crystal  symmetry  case  method  theoretical band gap [eV]
ordered Ga$_{0.4}$Al$_{0.6}$P$_{0.8}$As$_{0.2}$  Imm2, #44  +2.4% biaxial strain in the (010) plane, other dimensions held  DFT (LDA)  1.3